Simulation summary

Within DFT (r2SCAN), TiV3Mo2Si2 (titanium vanadium molybdenum silicide) (space group C2) is found to have a density of 6.79 g/cm³, a cohesive energy of 5.40 eV/atom and a states at Fermi level of 0.974 per eV per atom.
Within perturbation theory (r²SCAN), Te5S (space group C2) (temperature: 300, bands: hse06, carriers: holes, doping: 19) is found to have an electronic permittivity, as AMSET was given it of 23.5.